At the r2SCAN + spin-orbit coupling + Boltzmann transport level, PtPb (P63/mmc) (remark: the same calculation in r2SCAN missed its lab check) shows an a-axis electron mean free path at 295 K, ρλ/ρ_ph of 5.21 nm, a c-axis electron mean free path at 295 K, ρλ/ρ_ph of 4.77 nm, a current-weighted electron mean free path along the a axis at 295 K of 5.71 nm and a current-weighted electron MFP along c at 295 K of 5.78 nm.

According to r2SCAN + Boltzmann transport, PbHf₂C MAX phase (remark: this method missed its lab check) has an a-axis electron mean free path at 295 K, ρλ/ρ_ph of 8.01 nm, a c-axis electron mean free path at 295 K, ρλ/ρ_ph of 7.42 nm, a current-weighted electron mean free path along the a axis at 295 K of 8.49 nm and a current-weighted electron MFP along c at 295 K of 8.04 nm.

According to r2SCAN + spin-orbit coupling + Boltzmann transport, A15 Mo₃Ge (remark: the same calculation in r2SCAN missed its lab check) has a phonon-limited electron mean free path at 295 K, calculated as ρλ divided by the phonon-limited resistivity of 6.13 nm and a current-weighted mean electron scattering length λ_mfp at 295 K of 6.35 nm.

According to r2SCAN + spin-orbit coupling + Boltzmann transport, Os (P63/mmc) has an a-axis electron mean free path at 295 K, ρλ/ρ_ph of 7.21 nm, a c-axis electron mean free path at 295 K, ρλ/ρ_ph of 7.20 nm, a current-weighted electron mean free path along the a axis at 295 K of 7.64 nm and a current-weighted electron MFP along c at 295 K of 7.43 nm.

At the PBEsol + Boltzmann transport level, C40 NbSi2 (P6222) (remark: the same calculation in r2SCAN missed its lab check) shows an a-axis electron mean free path at 295 K, ρλ/ρ_ph of 4.85 nm, a c-axis electron mean free path at 295 K, ρλ/ρ_ph of 8.54 nm, a current-weighted electron mean free path along the a axis at 295 K of 5.61 nm and a current-weighted electron MFP along c at 295 K of 11.3 nm.

At the RPBE + Boltzmann transport level, L12 Cu3Au (Pm-3m) (remark: the same calculation in r2SCAN missed its lab check) shows a phonon-limited electron mean free path at 295 K, calculated as ρλ divided by the phonon-limited resistivity of 28.1 nm and a current-weighted mean electron scattering length λ_mfp at 295 K of 29.6 nm.

At the PBEsol + Boltzmann transport level, Heusler AlScCu₂ (remark: the same calculation in r2SCAN missed its lab check) shows a phonon-limited electron mean free path at 295 K, calculated as ρλ divided by the phonon-limited resistivity of 8.83 nm and a current-weighted mean electron scattering length λ_mfp at 295 K of 9.77 nm.

According to r2SCAN + spin-orbit coupling + Boltzmann transport, the Pt-Cu-In compound Pt₂CuIn (P4/mmm, #123) (remark: the same calculation in r2SCAN missed its lab check) has an a-axis electron mean free path at 295 K, ρλ/ρ_ph of 18.9 nm, a c-axis electron mean free path at 295 K, ρλ/ρ_ph of 19.9 nm, a current-weighted electron mean free path along the a axis at 295 K of 20.1 nm and a current-weighted electron MFP along c at 295 K of 21.2 nm.

According to r2SCAN + Boltzmann transport, B1 NbC (remark: this method missed its lab check; the mean free path is too short for Boltzmann transport to be reliable) has a phonon-limited electron mean free path at 295 K, calculated as ρλ divided by the phonon-limited resistivity of 2.92 nm and a current-weighted mean electron scattering length λ_mfp at 295 K of 3.05 nm.

According to r2SCAN + Boltzmann transport, LaCu2 (P6/mmm) (remark: this method missed its lab check) has an a-axis electron mean free path at 295 K, ρλ/ρ_ph of 6.05 nm, a c-axis electron mean free path at 295 K, ρλ/ρ_ph of 5.65 nm, a current-weighted electron mean free path along the a axis at 295 K of 6.37 nm and a current-weighted electron MFP along c at 295 K of 6.28 nm.

At the RPBE + Boltzmann transport level, the Ru-Al compound Ru₂Al₃ (I4/mmm, #139) (remark: the same calculation in r2SCAN missed its lab check) shows an a-axis electron mean free path at 295 K, ρλ/ρ_ph of 19.6 nm, a c-axis electron mean free path at 295 K, ρλ/ρ_ph of 12.9 nm, a current-weighted electron mean free path along the a axis at 295 K of 24.5 nm and a current-weighted electron MFP along c at 295 K of 13.2 nm.

According to PBEsol + Boltzmann transport, AlB2-type ScB₂ (P6/mmm, #191) (remark: the same calculation in r2SCAN missed its lab check) has an a-axis electron mean free path at 295 K, ρλ/ρ_ph of 13.0 nm, a c-axis electron mean free path at 295 K, ρλ/ρ_ph of 13.4 nm, a current-weighted electron mean free path along the a axis at 295 K of 14.4 nm and a current-weighted electron MFP along c at 295 K of 15.0 nm.